DFT (PBEsol) predicts that the (100) surface of BiLiSr [Pnma, #62] (12.1 Å thick film) (remark: doubtful: the cells may differ in a second way, such as a distortion that only some of them made, so their differences needn't come from the stated change) has a theoretical smallest direct gap of 0.389 eV.

DFT (r2SCAN) predicts that Hf substituting for Sc (site 1 of 2) in Sc2TiO5 [Cmc21] (1 in 12) (remark: doubtful) has a ΔE_sub of 0.67 eV.

hybrid DFT (HSE06) gives Ca₃Ge₄Zn₂ [C2/m, #12] (remark: doubtful: it includes the strain energy of another functional's geometry) an E_form of -0.50 eV per atom.

r2SCAN+SOC gives a neutral C vacancy defect (Vac_C) in C₂InSeZr₄ [P6̄m2, #187] (32-site supercell, all Δμ = 0 relative to the elemental phases) a defect formation enthalpy ΔH_f of 3.57 eV.

hybrid DFT (HSE06) gives a neutral W vacancy defect (Vac_W) (site 3 of 3) in NbSe₆Te₂W₃ [Pm, #6] (24-site supercell, all Δμ = 0 relative to the elemental phases) (remark: doubtful: it includes the strain energy of another functional's geometry) a defect formation enthalpy ΔH_f of 4.08 eV.

r2SCAN+D3(BJ) predicts that Ta2Sn2S7Se [P3m1] has an a-axis lattice constant of 3.530 Å and a length of lattice vector c of 23.92 Å.

DFT (r2SCAN) predicts that AlBa₃Ga₂Ir₃Sr₃ [Cm, #8] has a theoretical band gap of 0.00 eV.

hybrid DFT (HSE06) predicts that FeIr₂Rh [Pmm2, #25] (remark: not the ground state) has a theoretical band gap of 0.00 eV.

DFT (r2SCAN) predicts that As₅Ga₈N₃ [I4/mmm, #139] has a theoretical band gap of 0.00 eV.

OFR2 gives InAlGa2As2P2 [Pm] an average volume per atom of 22.5 Å³/atom.

DFT (PBEsol) predicts that the (100) surface of Ag₄Al [I4/m, #87] (9.5 Å thick film) (remark: doubtful) has an electronic density of states near the Fermi level (within about 0.2 eV) of 0.315 states/eV per atom.

DFT (PBEsol) predicts that PdSeTe [P2₁/m, #11] has an electronic density of states near the Fermi level (within about 0.4 eV) of 0.461 states/eV per atom.